{"compound": "tetragonal MoWO₆", "space_group": "P4cc", "system": "+2% (110) biaxial strain", "method": "DFT-PBEsol", "energy relative to the unstrained cell [meV/atom]": 6.091, "mean in-plane stress, positive in tension [GPa]": 2.872}
{"compound": "monoclinic Sn₂Ge₃Si₃", "space_group": "Pm", "system": "+1.2% (001) biaxial strain", "method": "PET-OMAD-S (machine-learned potential)", "energy relative to the unstrained cell [meV/atom]": 2.741, "mean in-plane stress, positive in tension [GPa]": 1.487}
{"compound": "hexagonal SiGe", "space_group": "P-6m2", "system": "(10-10) in-plane biaxial strain of -1.5%, no out-of-plane cell relaxation", "method": "DFT-r2SCAN", "energy relative to the unstrained cell [meV/atom]": 7.164, "mean in-plane stress, positive in tension [GPa]": -3.522}
{"compound": "rhombohedral SnPbAs₂", "space_group": "R3m", "system": "-1.6% (0001) biaxial strain", "method": "PBE+D3(BJ)", "energy relative to the unstrained cell [meV/atom]": 4.480, "mean in-plane stress, positive in tension [GPa]": -1.237}
{"compound": "trigonal SnRb₂F₆", "space_group": "P-3", "system": "+5.4% shear, axes [0001] and [1-100]", "method": "PET-OMat-S (machine-learned potential)", "energy relative to the unstrained cell [meV/atom]": 1.316, "shear stress [GPa]": 0.419}
{"compound": "cubic Ta₂Cd₂O₇", "space_group": "Fd-3m", "system": "(110) in-plane biaxial strain of +4.5%, no out-of-plane cell relaxation", "method": "SevenNet-l3i5 (machine-learned potential)", "energy relative to the unstrained cell [meV/atom]": 55.80, "mean in-plane stress, positive in tension [GPa]": 13.66}
{"compound": "B2 RbI", "system": "-1% (001) biaxial strain", "method": "RPBE", "energy relative to the unstrained cell [meV/atom]": 0.741, "mean in-plane stress, positive in tension [GPa]": -0.233}
{"compound": "layered perovskite RuSr₂O₄", "system": "+0.8% (001) biaxial strain", "method": "MACE-MPA-0 (machine-learned potential)", "energy relative to the unstrained cell [meV/atom]": 0.936, "mean in-plane stress, positive in tension [GPa]": 1.289}
{"compound": "SnSi5Ge6", "space_group": "C2", "system": "+3% uniaxial strain along [010], other dimensions held", "method": "DFT-PBE", "energy relative to the unstrained cell [meV/atom]": 7.539, "uniaxial stress, positive in tension [GPa]": 3.415}
{"compound": "tetragonal NbTaK₂O₆", "space_group": "P4mm", "system": "+2% (001) biaxial strain", "method": "DFT-PBE", "energy relative to the unstrained cell [meV/atom]": 11.28, "mean in-plane stress, positive in tension [GPa]": 6.941}
{"compound": "orthorhombic AlBa₃As₃", "space_group": "Cmce", "system": "(001) in-plane biaxial strain of +4.5%, no out-of-plane cell relaxation", "method": "PET-OMAD-S+D3(BJ) (machine-learned potential)", "energy relative to the unstrained cell [meV/atom]": 34.32, "mean in-plane stress, positive in tension [GPa]": 3.555}
{"compound": "orthorhombic TiLa₂O₅", "system": "under uniaxial strain of +1.6% in the [100] direction", "method": "DFT-PBEsol", "energy relative to the unstrained cell [meV/atom]": 1.401, "uniaxial stress, positive in tension [GPa]": 1.929}
{"compound": "tetragonal Bi₂AlIn", "space_group": "P-4m2", "system": "+0.8% (001) biaxial strain", "method": "rSCAN", "energy relative to the unstrained cell [meV/atom]": 0.782, "mean in-plane stress, positive in tension [GPa]": 0.441}
{"compound": "monoclinic Al₇P₃As₄", "space_group": "C2", "system": "-2% (001) biaxial strain", "method": "SevenNet-l3i5 (machine-learned potential)", "energy relative to the unstrained cell [meV/atom]": 6.894, "mean in-plane stress, positive in tension [GPa]": -2.524}
{"compound": "TiSiO4", "space_group": "C2", "system": "+1% biaxial strain in the (001) plane", "method": "DFT-PBEsol", "energy relative to the unstrained cell [meV/atom]": 1.828, "mean in-plane stress, positive in tension [GPa]": 1.587}
{"compound": "orthorhombic Al₄PAs₃", "space_group": "Pmm2", "system": "-2.4% (001) biaxial strain", "method": "SevenNet-l3i5 (machine-learned potential)", "energy relative to the unstrained cell [meV/atom]": 7.867, "mean in-plane stress, positive in tension [GPa]": -2.335}
{"compound": "monoclinic PbK₂SiTe₄", "space_group": "C2/m", "system": "-0.75% (001) biaxial strain", "method": "MACE-MPA-0 (machine-learned potential)", "energy relative to the unstrained cell [meV/atom]": 0.580, "mean in-plane stress, positive in tension [GPa]": -0.371}
{"compound": "rhombohedral Ge₃BiGaTe₆", "space_group": "R3m", "system": "+1.2% (0001) biaxial strain", "method": "rev-vdW-DF2", "energy relative to the unstrained cell [meV/atom]": 1.507, "mean in-plane stress, positive in tension [GPa]": 0.728}
{"compound": "2H-WSSe", "system": "+1% (0001) biaxial strain", "method": "PET-OMat-S+D3(BJ) (machine-learned potential)", "energy relative to the unstrained cell [meV/atom]": 2.868, "mean in-plane stress, positive in tension [GPa]": 2.426}
{"compound": "monoclinic SiGe₅N₈", "space_group": "Pm", "system": "(001) in-plane biaxial strain of +1.6%, no out-of-plane cell relaxation", "method": "DFT-r2SCAN", "remark": "doubtful", "energy relative to the unstrained cell [meV/atom]": 8.844}
{"compound": "rock-salt ZnO", "space_group": "Fm-3m", "system": "+1% biaxial strain in the (001) plane, other dimensions held", "method": "DFT-PBE", "energy relative to the unstrained cell [meV/atom]": 2.300, "mean in-plane stress, positive in tension [GPa]": 3.537}
{"compound": "ferroelectric TaLiO₃", "space_group": "R3c", "system": "-2.4% (11-20) biaxial strain", "method": "DFT (LDA)", "energy relative to the unstrained cell [meV/atom]": 12.19, "mean in-plane stress, positive in tension [GPa]": -8.160}
{"compound": "monoclinic ZnSc₂SiO₆", "space_group": "P2₁/c", "system": "+0.75% shear, axes [100] and [010]", "method": "rigid-ion Morse (force field)", "energy relative to the unstrained cell [meV/atom]": 0.174, "shear stress [GPa]": 0.727}
{"compound": "hexagonal Ru₆MoW", "space_group": "P-6m2", "system": "under uniaxial strain of -2% in the [0001] direction", "method": "PET-OMAD-S (machine-learned potential)", "energy relative to the unstrained cell [meV/atom]": 8.334, "uniaxial stress, positive in tension [GPa]": -9.694}